YCrO3 (Pnma, no. 62); GGA-PBE (remark: not the ground state); calculated bandgap: 1.17 eV
Nb6CN2 (P-31m), P-31m order with 33% unlike pairs; LDA; calculated bandgap: 0.00 eV
LaYSc2O6 (P-3m1, no. 164); LDA; calculated bandgap: 3.22 eV
In3GaTe2Se2 (P3m1, no. 156), uniaxially strained by +1% along [1-100], zero transverse strain; PBE+D3(BJ) (remark: doubtful: the gap is so narrow that the bands may be crossed or inverted); calculated bandgap: 0.11 eV
LuYOsZn (F-43m, no. 216); GGA-PBEsol; calculated bandgap: 0.00 eV
BAlP2 (P-4m2, no. 115), sheared by +3% between the [110] and [001] axes; PBE+rVV10L; calculated bandgap: 0.52 eV
NaTiNBr (R3m, no. 160), ε_biax = +1.5% in the (0001) plane; SCAN; calculated bandgap: 0.00 eV
LaPbAlTiO6 (P42/mmc, no. 131), ε_biax = -2% in the (001) plane; GGA-PBEsol; calculated bandgap: 2.08 eV